DFT results

GLLB-SC predicts that SnPb₂Mg₃Se₆ (space group C2/m, no. 12) (remark: doubtful) has a m_e* of 0.29 mₑ.
DFT-HSE06 gives the (11-20) surface of CdHgSTe (space group P3m1) (8.7 Å film) a calculated direct band gap of 1.841 eV.